First-principles data

crystal  functional  result
0.18% Zr-doped Cu with 80 nm grains and Σ5(310) GBs  Ours   (PBE) with saddles  solute left in the grains 0.036 at%; segregation energy -1.63 eV; log10 of the lifetime in hours 6.35
Cu with 0.17% Ag, 80 nm grains and Σ5(310) boundaries  Ours   (PBE) with saddles  solute left in the grains 0.030 at%; segregation energy -0.693 eV
0.14% Sn-doped Ag with 25 nm grains and Σ5(310) GBs  PBE segregation energy in McLean's isotherm  solute left in the grains 0.100 at%
0.22% Y-doped Cu with 60 nm grains and Σ5(310) GBs  PBE segregation energy in McLean's isotherm  solute left in the grains 0.029 at%
polycrystalline Ag containing 0.12% Bi (grain size 80 nm, Σ5(100) twist boundaries)  PBE segregation energy in McLean's isotherm  solute left in the grains 0.109 at%
Cu with 0.3% In, 80 nm grains and Σ5(310) boundaries  PBE segregation energy in McLean's isotherm  solute left in the grains 0.157 at%
0.24% Ca-doped Al with 60 nm grains and Σ5(310) GBs  PBE segregation energy in McLean's isotherm  solute left in the grains 0.027 at%
0.17% Y-doped Al with 80 nm grains and Σ5(310) GBs  PBE segregation energy in McLean's isotherm  solute left in the grains 0.010 at%
polycrystalline Cu containing 0.11% Zr (grain size 120 nm, Σ5(100) twist boundaries)  PBE segregation energy in McLean's isotherm  solute left in the grains 0.050 at%